DFT results

Sr2Ga3Ge (Fmmm)
functional: r2SCAN
volume: 25 Å³ per atom

magnesium zinc oxide (MgZnO2) (R-3m)
functional: HSE06
volume: 10 Å³ per atom